First-principles data

1. In₂Ga₅As₅Sb₂ (Cm), neutral In vacancy (next to 3 As and 1 Sb), 42 atoms per supercell: r2SCAN+rVV10 calculated electronic gap between occupied and empty levels 0.000 eV
2. Ca2MgAg3 (P-3m1), Hf substituting for Ca (site 2 of 3), 1 in 12: r2SCAN meta-GGA substitution energy 0.88 eV
3. Mg₂HgSe₃ (magnesium mercury selenide) (Cc), Ag-for-Hg substitution, 1-in-6 replacement: MACE-MPA-0 (machine-learned potential) substitution energy 0.26 eV
4. Ca-Ga-Al compound Ca₅Ga₂Al (Fmmm): HSE06 hybrid DFT mean density of states in a window of roughly ±0.4 eV centred on E_F 0.548 states/eV per atom
5. ZrTaSnTe₆ (zirconium tantalum tin telluride) (P1): rVV10 volume 31.7 Å3/atom
6. Li₂BaSiTe₄(100) surface (I4̄2m), thickness t = 15.0 Å: r2SCAN meta-GGA EA 4.24 eV
7. CaHSBr (P63mc), (11-20) surface, 8.7 Å film: DFT-LDA (remark: doubtful: it includes the strain energy of another functional's geometry) surface energy 0.36 J/m2
8. Co-Pd compound CoPd₂ (I4/mmm), (001) face, thickness t = 16.6 Å: r2SCAN+rVV10 workfunction 4.79 eV
9. Li₂PdZnO₄ (lithium palladium zinc oxide) (P2/m): GW (G0W0 from HSE06) calculated band gap 2.71 eV
10. Cs₂SrPb₂Se₄ (cesium strontium lead selenide) (C2/m), neutral Se vacancy (7-fold site), 27-atom simulation cell, with respect to the elemental phases: HSE06 hybrid DFT (remark: doubtful: it includes the strain energy of another functional's geometry) formation energy E_f 2.65 eV
11. W (Pm3̄n), Ir on a lattice site (12-fold site), 1-in-32 replacement: SG4 mean density of states in a window of roughly ±0.4 eV centred on E_F 0.492 states/eV per atom
12. Ta5Mo2 (I4/mmm), (100) surface, 6.4 Å film: r2SCAN meta-GGA surface energy 3.22 J/m2
13. Ti-Ta-Pt compound TiTa₅Pt₂ (P4̄m2): DFT (PBEsol) mean density of states in a window of roughly ±0.4 eV centred on E_F 0.810 states/eV per atom, Hill-averaged shear modulus G_H 112.8 GPa, E_Hill 291.7 GPa, C11 461.4 GPa, C12 125.5 GPa, C13 123.4 GPa
14. Mg₃Cd₃Zn₂Se₈ (magnesium cadmium zinc selenide) (P4̄), In-for-Cd substitution (site 2 of 2), 1-in-6 replacement: r2SCAN meta-GGA calculated maximum bandgap in the neighbourhood of the Fermi energy 1.716 eV, calculated electronic gap between occupied and empty levels 0.000 eV
15. In₅AsSb₄(112̄0) surface (R3̄m), thickness t = 8.4 Å: DFT (PBEsol) mean density of states in a window of roughly ±0.2 eV centred on E_F 0.599 states/eV per atom
16. monoclinic Sr₂SiO₄, Ge-for-O substitution (site 3 of 4), 1-in-16 replacement: HSE06 hybrid DFT (remark: doubtful: a label or description may not fit the structure that was computed) average distance from the dopant atom to the nearest neighboring atom 2.081 Å
17. Y-Rh-Zn compound YRh₂Zn₄ (P4₂/mnm): PET-OMat-S (machine-learned potential) volume 16.8 Å3/atom
18. MgCu2SnSe4 (P-42m): MACE-MPA-0 (machine-learned potential) Hill-averaged shear modulus G_H 18.27 GPa, E_Hill 48.99 GPa, C11 64.03 GPa, C12 44.65 GPa, C13 43.27 GPa, C33 70.55 GPa
19. V₃C₂Si (P6₃/mmc), Al-for-Si substitution, 1-in-8 replacement: r2SCAN meta-GGA mean density of states in a window of roughly ±0.4 eV centred on E_F 0.636 states/eV per atom
20. Ta3CSe3, neutral Ta vacancy in a sheet, 28-atom cell: r2SCAN meta-GGA separation of the outermost nuclei along the surface normal 5.900 Å, average outward breathing displacement of the defect's nearest neighbours 0.041 Å, maximum atomic displacement in the host lattice 0.168 Å
21. Sc₃BiTe₂ (scandium bismuth telluride) (I4/mmm): r2SCAN+SOC (remark: doubtful: it includes the strain energy of another functional's geometry) ΔE_f -1.14 eV/atom
22. V-Mo-Au compound V₂MoAu (P4/mmm), neutral vanadium vacancy, 32-atom simulation cell, with respect to the elemental phases: HSE06 hybrid DFT (remark: doubtful: it includes the strain energy of another functional's geometry) formation energy E_f 2.06 eV
23. NbW₃S₇Se (P3m1), neutral S vacancy (site 3 of 7), 36 atoms per supercell: r2SCAN+D3(BJ) mean density of states in a window of roughly ±0.4 eV centred on E_F 0.210 states/eV per atom
24. MoVS₃Se (Pmm2): HSE12 mean density of states in a window of roughly ±0.4 eV centred on E_F 0.282 states/eV per atom
25. Ca-Mg-In compound Ca₃Mg₃In₈ (C2/m), neutral Ca self-interstitial, 28-atom simulation cell, with respect to the elemental phases: optB88-vdW (remark: doubtful: it includes the strain energy of another functional's geometry) formation energy E_f 1.30 eV
26. Y-Ir-Ga compound YIrGa (Pnma), (001) face, thickness t = 7.7 Å: HSE03 workfunction 2.91 eV
27. AgBiF4 (I41md), (110) surface, 10.8 Å film: DFT (PBEsol) surface energy 0.20 J/m2
28. LaLu₃Te₂SeS (Pm): DFT (PBEsol) ΔE_f -1.57 eV/atom
29. Pb3SnS4 (P-1), neutral S vacancy (next to 4 Pb and 2 Sn), 32-atom cell, from the pure elements: r2SCAN meta-GGA (remark: doubtful) formation energy E_f 2.18 eV
30. RbVN2 (Fd-3m): PET-MAD-S 1.6 (machine-learned potential) bulk modulus B_0 114 GPa
31. KCu₂NbSe₄ (potassium copper niobium selenide) (Pm), Sb-for-Se substitution (next to 1 Cu and 1 Nb), 1-in-16 replacement: EV93 net μ_spin per cell 0.997 μ_B, largest atomic spin magnetic moment 0.252 μ_B
32. Si7C (Cm), B substituting for C (site 1 of 2), 25% B: optB88-vdW mean density of states in a window of roughly ±0.4 eV centred on E_F 0.109 states/eV per atom